Computed values

an AuSn4(010)/lanthanum phosphide (100) junction was studied in r2SCAN+rVV10 (remark: this method failed a lab check: work of separation), where its work of separation (WoS) equals 0.96 J/m².
a bismuth oxychloride (001)/rhombohedral barium titanate (11-20) junction was studied in r2SCAN+rVV10, where its work of separation (WoS) equals 0.42 J/m², its shortest interatomic distance across the interface equals 3.01 Å and its interface dipole (ID) equals 0.38 eV.
Within r2SCAN+rVV10 with HSE06 band edges, YPd3(100) on an AgScSe2(0001) substrate (remark: this method failed a lab check: a barrier's change between two metals on one substrate) is found to have a Schottky barrier Φn of 1.09 eV and a Schottky barrier Φp of 0.26 eV.
Within r2SCAN+rVV10, a cobalt aluminide (110)/calcium monophosphide (10-10) junction is found to have a shortest interatomic distance across the interface of 2.28 Å and an interface dipole (ID) of 2.33 eV.
the a-HfO2–crystalline PtRu interface, with 4.5 O/nm² at the interface was studied in r²SCAN (remark: a learned potential made the glass), where its work function of the separated electrode equals 6.000 eV and its rigid work of separation equals 1.559 J/m².
Within r²SCAN, a film of La2Sn5 on AlGaN2(10-10) is found to have an interfacial energy γ of 1.04 J/m².
In replacing Si at the interface between C49-TiSi2(131) and Si(111) (1.3×10¹⁴ per cm²) was studied in r²SCAN (remark: a nearly equal site gives another shift; an idealized interface; this method failed its lab check), where its segregation energy from bulk Si equals -1.19 eV, its segregation energy from bulk C49-TiSi2 equals -1.01 eV, its E_bulk(impurity in C49-TiSi2) − E_bulk(impurity in Si) equals -0.18 eV and its n-SBH shift relative to the undoped interface equals -0.25 eV.
a neodymium antimonide (100)/barium zirconate (100) junction was studied in r2SCAN+rVV10, where its shortest interatomic distance across the interface equals 2.49 Å and its interface dipole (ID) equals 1.54 eV.
the potassium tantalate/lead metastannate interface, strained to PbSnO3 (001) was studied in a dielectric-dependent hybrid with spin–orbit coupling, where its VBO (first layer − the second layer) equals -0.513 eV, its calculated bandgap of the first layer equals 3.604 eV and its calculated bandgap of the second layer equals 3.003 eV.
Within r2SCAN+rVV10, a palladium(111)/YCo5(0001) junction is found to have a work of separation (WoS) of 4.99 J/m², a shortest interatomic distance across the interface of 2.51 Å and a work function difference (film minus the substrate) of 0.73 eV.
Within r2SCAN with HSE06 band edges, a film of tantalum on gallium nitride (10-10) (remark: this method failed its lab check) is found to have a Schottky barrier Φn of 0.59 eV and a Schottky barrier Φp of 2.56 eV.
Zr5Al3C(10-10) on a titanium dioxide (100) [P42/mnm] substrate was studied in r2SCAN+rVV10 with HSE06 band edges (remark: this method failed a lab check: a barrier's change between two metals on one substrate), where its Schottky barrier Φn equals 0.47 eV and its Schottky barrier Φp equals 2.91 eV.
Pt2Te3(0001) on a germanium monosulfide (001) substrate was studied in r2SCAN+rVV10 with HSE06 band edges (remark: this method failed a lab check: a barrier's change between two metals on one substrate), where its Schottky barrier Φn equals 1.21 eV and its Schottky barrier Φp equals 0.48 eV.
Ir2P on Ga2AsSb(110) was studied in r²SCAN, where its interfacial energy γ equals 0.70 J/m².
Within r2SCAN+rVV10, the interface between AgMg(110) and magnesium fluoride (101) (rutile type) (remark: this method failed a lab check: a work of adhesion's change between two substrates) is found to have an interfacial cleavage energy of 0.84 J/m², a min(W_sep, 2γ_metal) of 0.84 J/m² and an angle of contact of 103 degrees.
Within r²SCAN, a film of niobium monosulfide on β-Ga2O3(001) is found to have an interfacial energy γ of -0.91 J/m².